DFT results

1. Be₃Cd₄Si₃O₁₂Se (P-43n): DFT (r2SCAN) mean Bader charge on cadmium atoms 1.23 e, mean Bader charge on beryllium atoms 1.77 e, mean Bader charge on silicon atoms 3.32 e, mean Bader charge on oxygen atoms -1.62 e, mean Bader charge on selenium atoms -0.79 e